First-principles data

We ran LAK on r2SCAN geometries on an O atom (bonded to 1 In and 3 Zn at 1.96 to 2.10 Å) in amorphous In-Zn-O with In:Zn = 1:3 (melt-quench model no. 2, without defects) (remark: such values missed their lab check; a learned potential made the glass) and found that its C_Q(¹⁷O) is 3.23 MHz.

We ran DFT-r2SCAN on a substitutional nitrogen defect (N_O) near the interface of bixbyite In2O3(001) capped with amorphous Al2O3 (in bixbyite In2O3, 0.1 Å from interface 1) (remark: one site in one model; the same calculation in HSE06 missed its lab check) and found that its thermodynamic charge transition level ε(0/-1) above the valence-band maximum of bixbyite In2O3 is 1.23 eV.

We ran DFT-r2SCAN on an unsupported nanowire of diameter 0.95 nm with its axis along [100], made of orthorhombic titanium disilicide (TiSi2) (Fddd) (a < b < c setting, 24 atoms per wire unit cell, composition Ti8Si16) (remark: partly reconstructed from the ideal cut; magnetic here, unlike the bulk, perhaps spuriously; functionals differ widely on its moments; its moments gain little, and may vanish with more k-points) and found that its maximum magnetic moment per atomic site is 0.42 μ_B, its lowest site magnetic moment (largest moment taken as positive) is -0.09 μ_B and its Σμ_i over all atoms in the 24-atom cell is 0.62 μ_B.

We ran PBE0-D3(BJ)/SMD//B3LYP-D4 on the breaking of the Si-Ge bond in a cluster model of SiGe, SiHF2-GeH3, on reaction with HF2⁻ in the aqueous phase (with 3 extra explicit water molecules and 1 M etchant, via an associative route) (remark: this method missed its lab check) and found that its Gibbs energy change ΔG for forming the prereaction complex from the separated reactants at 25 °C is 30.0 kJ/mol, its Gibbs free energy at 25 °C of adduct intermediate Int1 referenced to the infinitely separated reactants is 0.3 kJ/mol, its ΔG(separated reactants → TS2) for Si–F bond formation with transfer of H at 25 °C is 31.3 kJ/mol, its Gibbs free energy of the second intermediate (adduct) relative to the separated reactants at 25 °C is 26.1 kJ/mol, its free energy at 25 °C of the third activated complex (cleavage of the Si-Ge bond) with the separated reactants taken as zero is 40.7 kJ/mol and its ΔG(isolated reactants → IM3) at 25 °C (bond broken and new group on the center in IM3) is 1.0 kJ/mol.

When an O vacancy near the interface of amorphous Al2O3 on amorphous InGaZnO4 (0.4 Å into the amorphous Al2O3 from interface 2, total charge 0, reaction: the O vacancy + H2 → 2 H on its cations) is calculated with DFT-HSE06 (remark: one path at one site in one model; the H2 is bound to the site; not checked against measurements), the E_TS − E_FS is 0.96 eV.

We ran DFT-r2SCAN on Mo on Al's site in wurtzite AlN (P63mc) (charge +1, 2 unpaired electrons) and found that its on-site force constant of Mo along the softest direction is 15.6 eV/Å², its intermediate principal on-site spring constant k_mid of molybdenum is 29.5 eV/Å² and its on-site force constant of Mo along the stiffest direction is 29.5 eV/Å².

We ran RPA@PBEsol//r2SCAN+rVV10 on RuO4 adsorbed on α-quartz SiO2(0001) with 9.7 geminal silanols per nm² (coverage 0.70 per nm², intact) (remark: not checked against measurements) and found that its adsorption energy (negative if bound) is -0.27 eV.

When the rupture of the SiH-Si backbond by OH⁻ in an aqueous medium at a dimer of Si(100) modeled as a Si9 cage with H termination (with 3 extra explicit water molecules and 1 M etchant, via an associative route) is calculated with ωB97M-V/SMD//B3LYP-D4 (remark: this method missed its lab check), the Δ‡G at 25 °C (greatest increase from the reactants or any preceding local minimum) is 49.3 kJ/mol, the log₁₀(k_TST/s⁻¹) per bond (25 °C, [etchant] = 1 M) is 4.1 and the per-bond log_10(k_TST/L mol⁻¹ s⁻¹) at 25 °C in the dilute limit is 4.1.

We ran harmonic transition-state theory on optB88-vdW//rev-vdW-DF2 on the reaction MoO2Br2* → MoOBr2* + O* on Mo(321) (remark: the same calculation in rev-vdW-DF2 missed its lab check on barriers; a pose with a barely broken bond is lower; it probably has a faster way to split; further bonds break past the saddle) and found that its log10 of the reverse reaction rate per site in s⁻¹ at unit coverages and 300 °C is 8.6.

When wurtzite-type AlN with boron on 25% of the cation sites, filling adjoining basal planes sequentially (stress-free conditions, Al36B12N48 computational cell, concerted polarization reversal of the whole cell via the layered hexagonal geometry) is calculated with DFT-PBEsol, the ferroelectric polarization P_s along c, half of the total reversal 2P_s is 146.9 μC/cm².

We ran transition-state theory on CCSD(T)//PBE0-D3(BJ) on the gas-phase reaction Pd(dmap)2 + H2O → Pd(OH)(dmap) + Hdmap (dmap: 1-dimethylamino-2-propoxo) (remark: not checked against measurements; the saddle lies below the separated products; the barrier from the reactants' complex may be much higher) and found that its common logarithm of the pseudo-unimolecular rate constant in s⁻¹ at 200 °C with the co-reactant at 100 Pa is -10.7, its common logarithm of the pseudo-unimolecular rate constant in s⁻¹ at 300 °C with the co-reactant at 100 Pa is -7.0 and its common logarithm of the pseudo-unimolecular rate constant in s⁻¹ at 400 °C with the co-reactant at 100 Pa is -4.4.

When gaseous Nb(SH)2 (name: bis(sulfanyl)niobium) is calculated with PBE0-D3(BJ)//ωB97X-D3(BJ) (remark: not checked against measurements), the first vertical ionization energy is 7.71 eV, the adiabatic ionization energy (AIE) is 7.29 eV and the vertical electron affinity EA_v is 0.99 eV.

When one Ne atom in hydrogenated amorphous silicon carbonitride (a-SiCN:H, 39 at.% H, Si36N22C28H54 cell) (closest guest–host pair Ne···H at 2.28 Å, in one cell's bottleneck centred 2.17 Å from the nearest atom of the glass without the guest) is calculated with r2SCAN+rVV10 (remark: the glass is a bond-switching model), the jump distance is 6.2 Å, the largest net atomic displacement in the glass network on barrier crossing is 0.0 Å, the single-hop migration barrier from the shallower site (coarser settings) is 0.11 eV and the barrier height of that single hop above the lower of its two minima, at coarser numerical settings is 0.12 eV.

We ran optB88-vdW//rev-vdW-DF2 on CH3CCH adsorbed on W(110) (remark: the same calculation in rev-vdW-DF2 missed its lab check) and found that its adsorption energy E_ads (negative = bound) is -4.23 eV and its formation energy w.r.t. CH4(g) + H2(g) is 0.54 eV.

We ran r2SCAN+rVV10//rev-vdW-DF2 on Rh(CH2CHCH2)(CH2CHCH) adsorbed on Rh(111) (remark: the same calculation in rev-vdW-DF2 missed its lab check; the slab's lower magnetic state isn't used) and found that its ΔE_f (vs. Rh(s), CH4(g), H2(g)) is 5.28 eV.

When the gas-phase reaction Al2(CH3)6 → 2 Al(CH3)3 is calculated with ωB97M(2)//PBE0-D3(BJ) (remark: not checked against measurements), the ΔH_d at 298 K (dissociation) is 82.2 kJ/mol.